## clean monoclinic HfO2(-111) surface, Ti atom (bonded to 4 Cl, and to O of the surface) of intact adsorbed TiCl4, θ = 0.76 nm⁻²
r2SCAN+rVV10 results
smallest bond length d(Ti–Cl): 2.19 Å
longest Ti–Cl bond length: 2.54 Å
bond length between adsorbate Ti and surface O: 1.75 Å
height z (z = 0 at the top heavy atom of the adsorbate-free surface): 1.5 Å